HSE06-D3(BJ)//r2SCAN+rVV10 run on dried amorphous SiO2, with strained, exposed Si and 1.4 free OH per nm², reaction MoO2Cl2 → MoO2Cl2* (in which the surface's O-Si bond parts) at a full inhibitor layer of aniline (bound by aniline → C6H6N* + H*; 1.4 per nm²), less one molecule per cell,, 1.45 nm² cell (remark: not checked against measurements; one patch of a glass that a learned potential made; the slab has a lower form) finished: reaction energy with the products still adsorbed, referenced to the separated reactants = -2.22 eV
r2SCAN+rVV10 run on amorphous HfO2 surface with an OH density of 6.7 nm⁻², reaction Ru(tmm)(CO)3 → Ru(tmm)(CO)2* + CO (Ru(tmm)(CO)3 = tricarbonyl(trimethylenemethane)ruthenium) at a full inhibitor layer of 3-hexyne (bound by hexyne + H* → C6H11*; 2.5 per nm²), 1.19 nm² supercell (remark: not checked against measurements; one patch of a glass that a learned potential made; the separated products may be too high) finished: reaction energy from the separated reactants to the separated products = 2.16 eV
optB88-vdW//rev-vdW-DF2 run on reaction TiCl* + H* → Ti* + HCl* on Si-terminated C49-TiSi2(021) (axes a < c < b) (remark: this method puts whole depositions too far uphill) finished: ΔE_r (each adsorbed species calculated separately) = 2.37 eV
rev-vdW-DF2 run on elementary step CHCHC* → CHC* + CH* on Rh(111) at an O precoverage of 7.9 nm⁻², surface cell area 1.01 nm² (remark: not checked against measurements; the layer rearranges into a higher form than its reference, and a lower one may exist; the search may have missed a lower arrangement of the layer) finished: ΔE_r (each adsorbed species calculated separately) = 0.46 eV
rev-vdW-DF2//r2SCAN+rVV10 run on clean Ru(10-10), etch step HBr(g) → Br (on 2 Ru) + H (on 3 Ru) (HBr breaking its H-Br bond), 0.92 nm² surface cell (remark: not checked against measurements; its electronic state is in doubt; r2SCAN+rVV10's magnetism here may be an artefact) finished: reaction energy relative to the separated reactants = -2.49 eV
rev-vdW-DF2 run on the reaction AlHCl2* → AlCl2* + H* on Ir(111) (remark: this method puts whole depositions too far uphill; a bond is so stretched that an adsorbate may be little more than its pieces) finished: ΔE_r (each adsorbed species calculated separately) = 0.09 eV
optB88-vdW//r2SCAN+rVV10 run on clean Co(0001), reaction CoCp2 → Co(C5H5)* + C5H5* (CoCp2 = bis(cyclopentadienyl)cobalt) at a full inhibitor layer of bis(dimethylamino)dimethylsilane (bound by SiMe2(NMe2)2 → SiC6H17N2* + ½ H2; 0.7 per nm²), 1.47 nm² supercell (remark: not checked against measurements; the inhibitors move aside, over an unknown barrier) finished: reaction energy with the products still adsorbed, referenced to the separated reactants = -2.54 eV
optB88-vdW//r2SCAN+rVV10 run on clean Mo(110), reaction PhPO3H2 → C6H6O3P* + H* (by O-H scission; PhPO3H2 = phenylphosphonic acid), 1.12 nm² supercell (remark: not checked against measurements) finished: reaction energy with the products still adsorbed, referenced to the separated reactants = -5.36 eV
RPBE//rev-vdW-DF2 run on surface reaction SiH3Cl_ads → SiH3_ads + Cl_ads on single-crystal W(110) (remark: not checked against measurements) finished: ΔE_r (each adsorbed species calculated separately) = -0.55 eV
rev-vdW-DF2//r2SCAN+rVV10 run on clean Cu(111), reaction Cl* + SiMe3* → SiMe3Cl (ligand's removal by a reducing agent's fragment; following SiMe3Cl → SiMe3* + Cl*; the grafted Si is bonded to three Cu of the surface), 0.88 nm² surface cell (remark: not checked against measurements) finished: reaction energy to the separated products = 0.59 eV, reaction energy with products still adsorbed = 0.17 eV, ΔE_des of the gaseous product = 0.41 eV
optB88-vdW//rev-vdW-DF2 run on SiN* → N* + Si* on the Si-terminated (10-12) surface of NbSi2 (remark: not checked against measurements; the surface itself rearranges) finished: ΔE_r (each adsorbed species calculated separately) = 0.41 eV
RPBE//rev-vdW-DF2 run on dissociation of adsorbed CH3CC into adsorbed CH2CC and an adsorbed H atom on Ni-terminated δ-Ni2Si(100) (axes b < a < c) (remark: not checked against measurements) finished: ΔE_r (each adsorbed species calculated separately) = 0.76 eV